1. BaGa$_{2}$GeS$_{6}$ [P1]: r²SCAN (remark: signs depend on the cell's orientation) piezoelectric strain tensor component d$_{21}$ -2.7 pC/N, piezoelectric strain tensor component d$_{22}$ 4.9 pC/N, piezoelectric strain tensor component d$_{23}$ -0.4 pC/N, piezoelectric strain tensor component d$_{24}$ 0.1 pC/N, piezoelectric strain tensor component d$_{25}$ 16.1 pC/N, piezoelectric strain tensor component d$_{26}$ 4.3 pC/N
2. LaCrSe$_{3}$ (lanthanum chromium selenide) [Pnma], T = 600 K: r²SCAN lattice thermal conductivity (k$_{L}$) 1.6 W/m-K, lattice thermal conductivity κ$_{l}$ in the absence of isotopic disorder 1.6 W/m-K, κ$_{ph}$ with boundary scattering for 100 nm grains 1.4 W/m-K, lattice contribution to the thermal diffusivity 0.88 mm²/s, C$_{V}$/V 1.79 MJ/(m³ K), heat-capacity-weighted relative anharmonic linewidth (% of phonon frequency) 2.3